Computed values

Calculations on Pd5Cu6Zn (Immm) with r²SCAN yield a field gradient Vzz (Zn) of 3.85 ×10²¹ V/m², a field gradient's asymmetry (Zn) of 0.27, a quadrupole coupling size (Zn) of 11.4 MHz and a highest NQR line (Zn) of 3.36 MHz.
With r²SCAN, we obtain for CaNiAl3 (I4mm) a field gradient Vzz (Ca) of 1.73 ×10²¹ V/m², a field gradient's asymmetry (Ca) of 0.00, a quadrupole coupling size (Ca) of 1.71 MHz, a highest NQR line (Ca) of 0.367 MHz, a field gradient Vzz (Ni) of 0.87 ×10²¹ V/m² and a field gradient's asymmetry (Ni) of 0.00.
Calculations on LaSnO (P4/nmm) with r²SCAN yield a field gradient Vzz (O) of 0.63 ×10²¹ V/m², a field gradient's asymmetry (O) of 0.00, a quadrupole coupling size (O) of 0.390 MHz and a highest NQR line (O) of 0.117 MHz.
Calculations on Nd2Hf2O5S2 (I4/mmm) with r²SCAN yield a field gradient Vzz (Hf) of 12.7 ×10²¹ V/m², a field gradient's asymmetry (Hf) of 0.00, a quadrupole coupling size (Hf) of 1031 MHz, a highest NQR line (Hf) of 221 MHz, a field gradient Vzz (S) of -0.114 ×10²¹ V/m² and a field gradient's asymmetry (S) of 0.00.
Calculations on Ba3Zn2Al4 (C2/m) with r²SCAN yield a field gradient Vzz (Zn) of -4.85 ×10²¹ V/m², a field gradient's asymmetry (Zn) of 0.38, a quadrupole coupling size (Zn) of 14.3 MHz and a highest NQR line (Zn) of 4.18 MHz.
With r²SCAN, we obtain for CrFe6Al5 (Cmmm) a field gradient Vzz (Cr) of 3.74 ×10²¹ V/m², a field gradient's asymmetry (Cr) of 0.55, a quadrupole coupling size (Cr) of 13.6 MHz and a highest NQR line (Cr) of 7.12 MHz.
Calculations on C14H26N2O8 (C2) with r2SCAN+rVV10 yield a field gradient Vzz (N) of 2.49 ×10²¹ V/m², a field gradient's asymmetry (N) of 0.30, a quadrupole coupling size (N) of 1.23 MHz and a highest NQR line (N) of 1.01 MHz.
With r²SCAN, we obtain for Sr2LaPd2 (P4/mbm) a field gradient Vzz (Sr) of 4.84 ×10²¹ V/m², a field gradient's asymmetry (Sr) of 0.57, a quadrupole coupling size (Sr) of 35.7 MHz, a highest NQR line (Sr) of 5.78 MHz, a field gradient Vzz (La) of 8.26 ×10²¹ V/m² and a field gradient's asymmetry (La) of 0.00.
Calculations on BaIn2Te4 (Cccm) with r2SCAN+rVV10 yield a field gradient Vzz (Ba) of 3.02 ×10²¹ V/m², a field gradient's asymmetry (Ba) of 0.77, a quadrupole coupling size (Ba) of 17.2 MHz, a highest NQR line (Ba) of 9.41 MHz, a field gradient Vzz (In) of -2.86 ×10²¹ V/m² and a field gradient's asymmetry (In) of 0.56.
With r²SCAN, we obtain for Sc3PdGa3Ge2 (P-62m) a field gradient Vzz (Sc) of -0.67 ×10²¹ V/m², a field gradient's asymmetry (Sc) of 0.11, a quadrupole coupling size (Sc) of 3.57 MHz, a highest NQR line (Sc) of 0.764 MHz, a field gradient Vzz (Pd) of -0.21 ×10²¹ V/m² and a field gradient's asymmetry (Pd) of 0.00.
Calculations on K4CdZnGe2 (C2/m) with r²SCAN yield a field gradient Vzz (Zn) of -13.6 ×10²¹ V/m², a field gradient's asymmetry (Zn) of 0.21, a quadrupole coupling size (Zn) of 40.2 MHz, a highest NQR line (Zn) of 12.0 MHz, a field gradient Vzz (Ge) of 3.08 ×10²¹ V/m² and a field gradient's asymmetry (Ge) of 0.43.
Calculations on Ag12Zn2Ga5 (C2/m) with r²SCAN yield a field gradient Vzz (Zn) of -2.80 ×10²¹ V/m², a field gradient's asymmetry (Zn) of 0.37, a quadrupole coupling size (Zn) of 8.27 MHz and a highest NQR line (Zn) of 2.42 MHz.
With r²SCAN, we obtain for Na2PbHf3O8 (R3m) a field gradient Vzz (Pb) of -4.06 ×10²¹ V/m², a field gradient's asymmetry (Pb) of 0.00, a field gradient Vzz (Hf) of 28.7 ×10²¹ V/m², a field gradient's asymmetry (Hf) of 0.51, a quadrupole coupling size (Hf) of 2336 MHz and a highest NQR line (Hf) of 487 MHz.
Calculations on C16H28Co2N2O22P4 (P-1) with r2SCAN+rVV10 yield a field gradient Vzz (N) of 2.00 ×10²¹ V/m², a field gradient's asymmetry (N) of 0.35, a quadrupole coupling size (N) of 0.990 MHz, a highest NQR line (N) of 0.830 MHz, a field gradient Vzz (Co) of 9.71 ×10²¹ V/m² and a field gradient's asymmetry (Co) of 0.72.
With r2SCAN+rVV10, we obtain for C12H21NO3S (P21) a field gradient Vzz (N) of -9.69 ×10²¹ V/m², a field gradient's asymmetry (N) of 0.32, a quadrupole coupling size (N) of 4.79 MHz, a highest NQR line (N) of 3.97 MHz, a field gradient Vzz (S) of -20.7 ×10²¹ V/m² and a field gradient's asymmetry (S) of 0.41.
With r2SCAN+rVV10, we obtain for CaSn3Se4 (Pm) a field gradient Vzz (Ca) of -0.59 ×10²¹ V/m², a field gradient's asymmetry (Ca) of 0.42, a quadrupole coupling size (Ca) of 0.578 MHz and a highest NQR line (Ca) of 0.122 MHz.
Calculations on C12H16Cl4N2O6Pd (P-1) with r2SCAN+rVV10 yield a field gradient Vzz (N) of 1.67 ×10²¹ V/m², a field gradient's asymmetry (N) of 0.22, a quadrupole coupling size (N) of 0.823 MHz and a highest NQR line (N) of 0.662 MHz.
With r²SCAN, we obtain for Cu2CdGeSe2S2 (C2) a field gradient Vzz (Cu) of -1.69 ×10²¹ V/m², a field gradient's asymmetry (Cu) of 0.61, a quadrupole coupling size (Cu) of 9.02 MHz, a highest NQR line (Cu) of 4.78 MHz, a field gradient Vzz (Cd) of 4.80 ×10²¹ V/m² and a field gradient's asymmetry (Cd) of 0.03.
Calculations on CuAuO2 (C2/m) with r²SCAN yield a field gradient Vzz (Cu) of -13.9 ×10²¹ V/m², a field gradient's asymmetry (Cu) of 0.12, a quadrupole coupling size (Cu) of 74.1 MHz, a highest NQR line (Cu) of 37.1 MHz, a field gradient Vzz (O) of -9.03 ×10²¹ V/m² and a field gradient's asymmetry (O) of 0.59.
Calculations on AuCr2S4 (Fd-3m) with r²SCAN yield a field gradient Vzz (Au) of 0.00 ×10²¹ V/m², a field gradient Vzz (Cr) of -1.07 ×10²¹ V/m², a field gradient's asymmetry (Cr) of 0.00, a quadrupole coupling size (Cr) of 3.88 MHz, a highest NQR line (Cr) of 1.94 MHz and a field gradient Vzz (S) of 5.06 ×10²¹ V/m².
With r2SCAN+rVV10, we obtain for NiS2 (P21/c) a field gradient Vzz (Ni) of -14.0 ×10²¹ V/m², a field gradient's asymmetry (Ni) of 0.12, a quadrupole coupling size (Ni) of 54.9 MHz, a highest NQR line (Ni) of 27.5 MHz, a field gradient Vzz (S) of 18.5 ×10²¹ V/m² and a field gradient's asymmetry (S) of 0.49.
With r²SCAN, we obtain for Y3CoNi8 (R-3m) a field gradient Vzz (Co) of 0.22 ×10²¹ V/m², a field gradient's asymmetry (Co) of 0.00, a quadrupole coupling size (Co) of 2.23 MHz and a highest NQR line (Co) of 0.477 MHz.
With r2SCAN+rVV10, we obtain for CuAuAl2Te4 (Pmn21) a field gradient Vzz (Cu) of -1.17 ×10²¹ V/m², a field gradient's asymmetry (Cu) of 0.59, a quadrupole coupling size (Cu) of 6.21 MHz, a highest NQR line (Cu) of 3.28 MHz, a field gradient Vzz (Al) of 0.44 ×10²¹ V/m² and a field gradient's asymmetry (Al) of 0.60.
With r²SCAN, we obtain for Sc2IrGa (P4/mmm) a field gradient Vzz (Sc) of -3.54 ×10²¹ V/m², a field gradient's asymmetry (Sc) of 0.80, a quadrupole coupling size (Sc) of 18.8 MHz, a highest NQR line (Sc) of 3.76 MHz, a field gradient Vzz (Ga) of -1.03 ×10²¹ V/m² and a field gradient's asymmetry (Ga) of 0.00.
Calculations on Ba3Mg2Bi2Sb2 (C2/m) with r2SCAN+rVV10 yield a field gradient Vzz (Mg) of 0.44 ×10²¹ V/m², a field gradient's asymmetry (Mg) of 0.95, a quadrupole coupling size (Mg) of 2.13 MHz, a highest NQR line (Mg) of 0.567 MHz, a field gradient Vzz (Bi) of -13.7 ×10²¹ V/m² and a field gradient's asymmetry (Bi) of 0.03.
With r²SCAN, we obtain for Ba8In2Ga (C2/m) a field gradient Vzz (In) of -8.04 ×10²¹ V/m², a field gradient's asymmetry (In) of 0.61, a quadrupole coupling size (In) of 150 MHz, a highest NQR line (In) of 24.2 MHz, a field gradient Vzz (Ga) of 2.45 ×10²¹ V/m² and a field gradient's asymmetry (Ga) of 0.05.
With r²SCAN, we obtain for K3LiIrO4 (C2/c) a field gradient Vzz (Li) of -0.103 ×10²¹ V/m², a field gradient's asymmetry (Li) of 0.66, a quadrupole coupling size (Li) of 0.100 MHz and a highest NQR line (Li) of 0.053 MHz.
Calculations on W3Te2Se4 (P-6m2) with r2SCAN+rVV10 yield a field gradient Vzz (Te) of -14.6 ×10²¹ V/m² and a field gradient's asymmetry (Te) of 0.00.
With r²SCAN, we obtain for CdZn2(PO4)2 (P-1) a field gradient Vzz (P) of -1.34 ×10²¹ V/m² and a field gradient's asymmetry (P) of 0.58.
Calculations on PrNi4Cd (F-43m) with r²SCAN yield a field gradient Vzz (Pr) of 0.00 ×10²¹ V/m², a field gradient Vzz (Ni) of -1.33 ×10²¹ V/m², a field gradient's asymmetry (Ni) of 0.00, a quadrupole coupling size (Ni) of 5.20 MHz, a highest NQR line (Ni) of 2.60 MHz and a field gradient Vzz (Cd) of 0.00 ×10²¹ V/m².
Calculations on HoScS3 (Pnma) with r²SCAN yield a field gradient Vzz (Sc) of -1.51 ×10²¹ V/m², a field gradient's asymmetry (Sc) of 0.51, a quadrupole coupling size (Sc) of 8.01 MHz and a highest NQR line (Sc) of 1.67 MHz.
With r2SCAN+U, we obtain for MgMnV4O12 (C2) a field gradient Vzz (Mg) of -0.36 ×10²¹ V/m², a field gradient's asymmetry (Mg) of 0.47, a quadrupole coupling size (Mg) of 1.72 MHz, a highest NQR line (Mg) of 0.496 MHz, a field gradient Vzz (Mn) of -1.77 ×10²¹ V/m² and a field gradient's asymmetry (Mn) of 0.84.